Computed values

compound & space group & case & method & remark & result \\
\hline
OsAl & Pm-3m & vacancy-mediated Fe diffusion, Os-site species + V_Os pair, chemical-potential range cut off by elemental precipitation or spontaneous vacancies, stability against other compounds not imposed & PBEsol on r2SCAN geometries & the same calculation in r2SCAN missed its lab check; an upper bound; diffusion in real samples may be far faster & activation energy of diffusion with equilibrium vacancies (Os-rich) 4.17 eV; activation energy of diffusion with equilibrium vacancies (Al-rich) 3.47 eV \\
4H-SiC & P63mc & P on Si's site next to interstitial O, 4H polytype, charge -1, Cs symmetry, local vibrational mode: the highest of 5, mostly of atoms other than the defect's O and P, in a phonon gap & r²SCAN & its lab check passed, but had no case like this & isotope shift of the harmonic wavenumber (¹³C in place of ¹²C at a C 1.91 Å from the defect's P) -16.3 cm-1 \\
chlorinated α-Al2O3(0001), with 5.1 terminal Cl and 5.1 bridging OH per nm² & - & C atom (in C6H18N3Zr; bonded to 3 H and N; one of 6 alike) of the adsorbed product of the step O-H* + Zr(NMe2)4 → O-Zr(NMe2)3* + HNMe2, coverage 0.73 per nm² & r2SCAN ΔSCF on r2SCAN+rVV10 geometries & its lab check passed, but had no case like this; the product may have lower forms & core-level C 1s binding energy (from the vacuum level of the adsorbate-free surface, calibrated to one measured line) 292.42 eV \\
anatase (TiO2) & - & Co_Ti defect & DD-RSH-CAM & - & distance from the Co atom to its nearest neighbour, O (charge -3) 2.03 Å; displacement of the Co atom from the lattice site (charge -3) 0.02 Å \\
Ir(CH2CHCH2)2(ads) → Ir(CH2CHCH2)(CH2CHCH)(ads) + H(ads) on the Ir(111) surface & - & - & harmonic transition-state theory on r2SCAN+rVV10//rev-vdW-DF2 & the same calculation in rev-vdW-DF2 missed its lab check on barriers & log10 of the forward rate constant in s⁻¹ (200 °C) 10.3; log10 of the forward rate constant in s⁻¹ (300 °C) 10.7; log10 of the forward rate constant in s⁻¹ (400 °C) 11.0; log10 of the backward rate constant in s⁻¹ (300 °C, per site at unit coverages) 5.7 \\
AlN in the flat-layer P6_3/mmc-type hexagonal structure (planarity imposed), 33.3% of cation sites occupied by Y & - & in-plane lattice fixed to that of wurtzite (0001) at +3% biaxial strain, one Al32Y16N48 special quasirandom structure & HSE06 on r2SCAN+rVV10 geometries & not checked against measurements & energy relative to the wurtzite film 187.9 meV per formula unit \\
diamond cubic Si & Fd-3m & Au on Si's site next to Sn on Si's site, in its lowest form at each charge & HSE06 & the spin is unsure & transition level above valence band (+1/0) 0.34 eV; pressure coefficient of the transition level's height above the valence band (+1/0) 1 meV/GPa; pressure coefficient of the transition level's depth below the conduction band (+1/0) -19 meV/GPa \\
a shorted capacitor of polar (Pca21) HfO2 (111) between Ru(0001) electrodes & - & 6 cation planes thick, hcp Ru strained to fit the film, abrupt single-domain model, polarization counted from cubic fluorite, with 1/2 O removed and 1/2 F added for each outermost cation at its top interface, polarized away from the top interface & TASK on r2SCAN+rVV10 geometries & not checked against measurements & shift of the top interface's electron barrier from the stoichiometric interface's -0.27 eV \\
ordered Hf0.5Zr0.5O2 & Pc & Al_Zr–Ga_Hf complex, polar orthorhombic phase, Hf and Zr in alternate (001) planes, charge -1, spin 1/2, about C1 symmetry, nucleus: O with 1 Al at 1.95 Å and 1 Zr at 2.42 Å, with the most spin & HSE06 & this charge is never the stable one & principal ¹⁷O hyperfine value (smallest in size) 76.8 MHz; principal ¹⁷O hyperfine value (middle in size) 77.4 MHz; principal ¹⁷O hyperfine value (largest in size) -311 MHz; core-polarization part of the isotropic ¹⁷O hyperfine coupling 111 MHz \\
clean NiSi(010) surface (indexed in Pnma with b as the shortest axis) & - & surface Ni atom (bonded to H and 5 Si, and to Si of the adsorbate; 0.2 Å above the adsorbate-free surface's top heavy atom) beside intact adsorbed SiH2(NEt2)2, at a coverage of 0.44/nm² & PBEsol ΔSCF on r2SCAN+rVV10 geometries & its lab check passed, but had no case like this; the thin slab distorts; the surface is metastable, as it has a lower form & core-level Ni 2p3/2 binding-energy shift (relative to the substrate's own line) -0.47 eV \\
reaction Ti(N(CH3)2)3Cp(g) + 4 Al(CH3)3(g) + 9/2 H2(g) → Al3Ti(s) + AlCp(g) + 3 HCN(g) + 15 CH4(g) & - & - & ωB97M-V with measured sublimation enthalpies and rev-vdW-DF2's formation energy of the solid & this method missed its lab check & reaction enthalpy at 298 K -3.29 eV \\
a-InZnO (In:Zn = 2:1) & - & O atom (bonded to 2 In and 2 Zn; 3.73 Å from the defect) at interstitial H (charge +1; as a hydroxyl; nearest metals Zn at 2.4 Å, In at 2.6 Å, In at 2.8 Å, In at 2.8 Å and In at 3.4 Å) & LAK on r2SCAN geometries & such values missed their lab check; a learned potential made the glass; includes a lasting rearrangement of the glass & quadrupole coupling C_Q of ¹⁷O 2.40 MHz \\